Calculated properties

Crystal; Space group; Theory; Lowest optical phonon at the zone centre (negative if imaginary) [cm⁻¹]
YSc₂N₃; P3̄m1; LDA; 158.1